formula & system & theory & remark & mean d_Hf-O to the surface prior to the kick [Å] & length of the Br-Hf bond anchoring it to the surface prior to recoil [Å] & average intra-group Hf-Br bond length before the kick [Å] & sum of Bader charges over the group's atoms prior to recoil [e] & initial Bader charge of the Hf recoil atom [e] & mean Bader charge on the bonded Hf neighbors before the kick [e] \\
\hline
amorphous HfO2 with 6.7 OH per nm², then modified (OH replaced by Br: 6.7 per nm²) & recoil ejection of HfBr3 from the surface, kick along the outward normal to the group HfBr3 as a whole with ligands that it shared with its neighbours, which has 2 Hf-O and 1 Br-Hf bonds to the surface and whose Hf lies 2.07 Å below the highest atom, 1.19 nm² cell at 0 K & r²SCAN & a learned potential made the glass & 2.06 & 2.75 & 2.54 & 0.60 & 2.33 & 2.49 \\